First-principles data

VW4Ge3Si7 [Cm], neutral Si vacancy (site 4 of 7), 30-atom cell, from the pure elements by PET-OMat-S (machine-learned potential) => defect formation enthalpy ΔH_f 2.41 eV
Au1 O1 Rb1 [I4/mmm, #139] by PBEsol => calculated maximum gap around the Fermi energy 1.386 eV, calculated energy separation between the highest filled and lowest empty states 1.386 eV
Ca1 Cl6 Mg2 [C2/m, #12], isolated sheet, thickness of 2 layers by r²SCAN+D3(BJ) => ⟨d_NN⟩ 2.517 Å, z_max − z_min of the atomic positions 8.710 Å, average layer spacing d_avg 5.854 Å
Ta4Nb2CN2 [C2] by PBE => density of electronic states g(E) within roughly 0.4 eV on either side of the Fermi level 0.348 states/eV per atom, mixing energy relative to Ta₆CN₂ and Nb₆CN₂ in the P3̄1m structure -3.934 meV atom⁻¹
Al3 As2 P1 [Cc, #9], neutral As vacancy (VAs) (site 1 of 2), supercell size: 36 atoms, reference: pure elements by MACE-MPA-0 (machine-learned potential) => defect formation enthalpy ΔH_f 3.47 eV
(100)-oriented Bi2 Pt1 surface [I4/mmm, #139], 8.5 Å thick by PBEsol => density of electronic states g(E) within roughly 0.2 eV on either side of the Fermi level 0.466 states/eV per atom
(110)-oriented Na2 S1 surface [Fm3̄m, #225], 20.3 Å thick by r2SCAN (remark: doubtful: it includes the strain energy of another functional's geometry) => surface formation energy 0.45 J/m²
NbW [Cmmm], (100) surface, 9.6 Å film by PW91 (remark: doubtful: it includes the strain energy of another functional's geometry) => surface formation energy 3.29 J/m²
Ag1 Al5 Cu4 [C2/m, #12], neutral Cu vacancy (VCu) (12-fold site), calculated in a cell of 30 atoms by PBE => density of electronic states g(E) within roughly 0.4 eV on either side of the Fermi level 0.224 states/eV per atom
Sc2TaNbO8 [Immm], (001) surface, 10.3 Å film by revPBE => electron affinity (EA) 4.64 eV
Hf2 O8 W1 Zr1 [P4̄m2, #115] by LDA => volume per atom 10.3 Å³/atom
Cd1 Hg3 S4 [P4̄3m, #215] by PBEsol => volume per atom 25.4 Å³/atom
Cu1 Fe1 Y3 [P6₃/m, #176] by MACE-MPA-0 (machine-learned potential) => volume per atom 23.4 Å³/atom
Al2 Ga1 P3 [Cmc2₁, #36] by GFN1-xTB (tight binding) => volume per atom 21.7 Å³/atom
Li2AgPb [F-43m], (110) surface, 7.0 Å film by PBEsol => electron work function 3.94 eV
(010)-oriented Ge2 Se3 Sn1 surface [Cm, #8], 6.0 Å thick by PET-OMat-S (machine-learned potential) => surface formation energy 0.32 J/m²